Computed values

Formula & Space group & Functional & Mean bond length at the Cs site for 14-fold coordination [Å] \\
\hline
monoclinic Cs$_{2}$CdZn$_{2}$O$_{4}$ & No. 12 & DFT-HSE06 & 3.357 \\